Computed values

SrLa2In (Fm-3m) was studied in RPBE (remark: doubtful: the cell and its end members may not have kept one structure), where its energy of mixing from Sr3In and La3In in the Fm-3m structure equals 27.29 meV/atom.